Calculated properties

PBEsol ΔSCF on r2SCAN+rVV10 geometries run on GaN(0001), with OH on three in four of the top Ga atoms and H2O on the rest, C atom (in C2H5Zn; bonded to 3 H and C) of the adsorbed product of the step O-H* + ZnEt2 → O-ZnEt* + C2H6, coverage 0.95 per nm² (remark: not checked against measurements; the slab has an unscreened polarization field; the surface is metastable, as it has a lower form; the product may have lower forms) finished: C 1s core-level shift (CLS) relative to C bonded to 3 H and C in gas-phase ZnEt2 = -1.31 eV
DD-PBE0 on HSE06 geometries run on monoclinic ZrO2 [P21/c], C on O's site next to C on O's site, charge -1, spin 1/2, on the O site with 4 Zr at a mean 2.21 Å and the O site with 3 Zr at a mean 2.09 Å, about C1 symmetry, nucleus: Zr with 6 O at 2.11 to 2.21 Å and 1 C at 2.41 Å, 2.95 Å from the atom with the most spin (remark: this charge is never the stable one) finished: integrated spin magnetization in the atom's Voronoi volume = 0.069 electrons
rev-vdW-DF2//r2SCAN+rVV10 run on β-Si3N4(10-10) with 4.5 NH2 and 4.5 NH per nm², after adsorbing 6.0 HF per nm², removal of one surface atom as SiF4(g), 1.32 nm² cell (remark: not checked against measurements; an upper bound) finished: minimum removal energy over the sites sampled, any ligands coming from the surface = 3.08 eV
HISS run on aluminum nitride (AlN), vanadium at the Al position, spin magnetic moments of 2 and 3 μB in charge states 0 and -1, respectively finished: mass-weighted displacement ΔQ between charge states 0 and -1 = 0.96 amu^½ Å, maximum ionic displacement between the 0 and -1 charge states = 0.11 Å
CCSD(T) with measured sublimation enthalpies run on reaction Pt(MeCp)(CH3)3(g) + 3/4 HCHO(g) → Pt(s) + cyclo[C(CH2)CHCHCHCH](g) + 3/2 C2H2(g) + 3/4 CO(g) + 17/4 H2(g) finished: reaction enthalpy at 298 K = 3.87 eV
RPBE at r2SCAN's lattice run on ordered Hf0.5Zr0.5O2 [#7], N at the O position neighboring Si at the Hf position, polar orthorhombic phase, Hf and Zr in alternate (001) planes, charge +3, at a 3-fold site of O, C1 symmetry, local vibrational mode: the 2nd highest of 2 (remark: its lab check passed, but had no case like this) finished: harmonic wavenumber ν̃ = 816 cm^-1
r2SCAN with half a core hole run on Ga-Zn-O in the amorphous phase (Ga:Zn at. ratio 1:5), O atom (of a hydroxyl; neighbours Ga at 1.90 Å (which has 4 O), Zn at 2.08 Å (4 O), Zn at 2.26 Å (5 O); H at 1.012 Å; 1.01 Å from the defect) at interstitial H (charge +1; as a hydroxyl; nearest metals Ga at 2.4 Å, Zn at 2.4 Å, Zn at 2.5 Å, Ga at 2.6 Å and Zn at 2.7 Å) (remark: such values missed their lab check; a learned potential made the glass) finished: chemical shift of the O K absorption edge onset vs. the same atom with the defect absent = 1.94 eV, ΔE_centroid (O K-edge XAS, relative to the same atom without the defect) = 1.45 eV
r2SCAN+rVV10 on rescaled rev-vdW-DF2 geometries run on outward migration of hydrogen at Mo(100), 10.1 H/nm² adlayer (8 per cell), initial state: weakest-bound atom at its most stable site up to 2.15 Å deep, final state: at its most stable surface site, others adsorbed throughout (remark: not checked against measurements; the saddle leads to a state with another adatom moved) finished: effective barrier for the overall process, ZPE not included = 0.01 eV
ωB97M-V/C-PCM//B3LYP-D4 run on reaction in water in which HF, acting with HCl, cleaves the Si–N bond of a Si(CH3)2(NH2)-NHSiH3 cluster used to model SiCN, extra explicit H2O: 3, etchant: 1 mol/L, preassociated, mechanism: associative (remark: this method missed its lab check; ωB97M-V's Si-N barriers are far below those from measured etch rates) finished: largest free energy barrier at 25 °C measured from the reactants or any preceding minimum = 37.6 kJ mol⁻¹, base-10 logarithm of the per-bond Eyring rate in s⁻¹ at 25 °C and a pre-associated etchant concentration of 1 mol L⁻¹ = 6.2
DFT-r2SCAN run on Pd segregated to the coincidence interface between Cu(001) and TiN(001), 1 solute per 0.83 nm², 13:9 surface unit cell match, twist angle 33.7°, TiN strain 1.5% and 1.5% (remark: not checked against measurements; an idealized interface, with no sites tried inside the TiN) finished: free-surface segregation energy of a solute from a substitutional site in bulk Cu to the TiN fracture surface (negative if bound) = 1.82 eV
RPBE ΔSCF on r2SCAN+rVV10 geometries run on clean Co(0001), surface Co atom (bonded to H and 9 Co; level with the adsorbate-free surface's top heavy atom; one of 2 alike) beside the adsorbed product of the step NH3 → NH2* + H* (NH3 dissociates at a bond to H), coverage 1.19 × 10¹⁴ cm⁻² (remark: the product may have lower forms; about the mean of a spin-split line) finished: ΔBE(Co 2p3/2) vs. the substrate peak = -0.14 eV
r2SCAN+rVV10 run on clean Al(111), reaction WF5* → WF4* + F* (further dissociation; following WF6 → WF5* + F*; the grafted W is bonded to four Al of the surface), cell cross-section 1.10 nm² parallel to the surface (remark: the starting surface has a lower form) finished: zero-point correction to the activation barrier, from the start of the path = -0.02 eV
RPBE run on individual Cu adatom at the Os(0001) B-step with triangular microfacets (remark: the same calculation in r2SCAN+rVV10 missed its lab check on barriers) finished: migration barrier on the upper terrace, by hopping = 0.136 eV, activation energy for adatom hopping along the foot of the step = 0.439 eV, step-down diffusion barrier via the hopping mechanism, relative to the upper-edge site = 0.381 eV, Ehrlich–Schwöbel barrier via hopping (saddle-point energy at the step minus that on the terrace) = 0.245 eV
DFT-r2SCAN run on In-Zn-O in the amorphous phase (In:Zn at. ratio 2:1), O atom (bonded to 2 In and 2 Zn at 1.98 to 2.27 Å), non-defective cell, melt-quench realization 4 (remark: such values missed their lab check; a learned potential made the glass; the sign means little, as η is near 1) finished: ¹⁷O quadrupole coupling C_Q (eQV_zz/h) = -2.60 MHz, ηQ = 0.97
rev-vdW-DF2//r2SCAN+rVV10 run on Si(001)-(2×1):H, reaction Si(SiH3)4(g) + H* → Si(SiH3)3* + SiH4(g) (exchange with a surface group; the two bonds swap partners) at a surface Si atom, calculated in a cell of 2.36 square nanometers (remark: not checked against measurements) finished: E(TS) − E(adsorbed reactants) = 2.51 eV, energy of the activated complex with the isolated reactants taken as zero = 1.91 eV, Ea,rev (from adsorbed products) = 2.57 eV, overall ΔE‡ including the desorption step (greatest rise from any state to any that follows it) = 2.51 eV
HSE06 on r2SCAN geometries run on Ga-Zn-O in the amorphous phase (Ga:Zn at. ratio 2:1), O atom (bonded to 2 Ga and 1 Zn; 2.54 Å from the defect) at interstitial H (charge -1; as a hydroxyl; nearest metals Ga at 2.3 Å, Zn at 2.4 Å, Ga at 2.5 Å, Ga at 2.5 Å and Zn at 2.7 Å) (remark: such values missed their lab check; a learned potential made the glass; metals trap two of the electrons; includes a lasting rearrangement of the glass) finished: ¹⁷O quadrupole coupling C_Q (eQV_zz/h) = 5.44 MHz